a free-standing (111) film of 5 cation layers cut from polar orthorhombic (Pca21) ZrO2 (polar axis c, with 1 × (O replaced by 2 Cl) on each face per 46 Å² cell) was studied in LDA on r²SCAN+rVV10 geometries (remark: not checked against measurements), where its bulk energy of the parent phase with respect to monoclinic P21/c bulk equals 40.1 meV per cation.
Within HSE06 on r²SCAN geometries, the (10-10) Holt-type IDB in gallium monoarsenide (P63mc) (remark: not checked against measurements) is found to have a fault energy per unit area of 461 mJ/m².
a free pair of neutral iron and molybdenum atoms (lowest-energy spin-unrestricted solution found) was studied in scalar-relativistic r²SCAN, where its number of unpaired electrons (nα − nβ) at r = 0.25 Å equals 0.00, its number of unpaired electrons (nα − nβ) at r = 0.3 Å equals 0.00, its number of unpaired electrons (nα − nβ) at r = 0.35 Å equals 0.00, its number of unpaired electrons (nα − nβ) at r = 0.4 Å equals 0.00, its number of unpaired electrons (nα − nβ) at r = 0.45 Å equals 0.00 and its number of unpaired electrons (nα − nβ) at r = 0.5 Å equals 0.00.
the gas-phase dissociation Ag(PH3) → Ag + PH3 was studied in B2GP-PLYP-D3(BJ)//ωB97X-D3(BJ) (remark: not checked against measurements), where its dissociation energy at 0 K equals 0.22 eV.
Within ωB97M-V/SMD//B3LYP-D4 with no outer waters, aqueous [Hf(C3H6NO2)(OH)3(H2O)] (distorted octahedral, singlet, ligand bound by 1 amine N and 1 carboxyl O; ligand, in any protonation state: β-alaninate) is found to have an IAO net charge q(Hf) of 1.69 e, an intrinsic atomic orbital charge on the β-alaninate ligand of -0.44 e, a ⟨q_IAO⟩ of the OH ligands of -0.47 e, an intrinsic atomic orbital (IAO) charge of the aqua ligand of 0.18 e and a most positive H atomic charge (IAO) of 0.439 e.
Within HSE06 on r²SCAN+rVV10 geometries, cation-codoped polar orthorhombic HfO2 containing Gd (6.25% of cation sites) and Ta (6.25% of cation sites) (fully relaxed at zero stress, one Hf28Gd2Ta2O64 special quasirandom structure, uniform switching path that exchanges the polar and spacer layers) (remark: not checked against measurements; may be too low, as this method's own top may lie elsewhere; another path to the same state is lower) is found to have a polarization switching barrier of 34.1 meV per formula unit.
The band of the O-H stretch of OH bonded to two Al (the higher in wavenumber of 2 such; 2 modes per cell) at the reacting site before the step O-H* + MoOCl4 → O-MoOCl3* + HCl on hydroxyl-terminated α-Al2O3(0001) (15.3 μ-OH/nm²) (in-plane cell area of 1.4 nm²) was studied in PBEsol (remark: not checked against measurements; rough, from few k-points), where its IR band intensity per simulation cell (sum over both field directions parallel to the surface) equals 9.0 km/mol.
a 7-layer stack of H-MoTe2 in AbA BcB CaC AbA BcB CaC AbA stacking (stacking listed bottom to top, anions in uppercase) was studied in optB86b-vdW (remark: not checked against measurements), where its a (fixed at the monolayer value) equals 3.518 Å, its interlayer adhesion energy per interface equals 24.98 meV/Å^2, its change in electrostatic potential from the bottom vacuum to the top vacuum equals -341.9 mV and its out-of-plane 2D polarisation (positive upwards) equals -3.027 pC/m.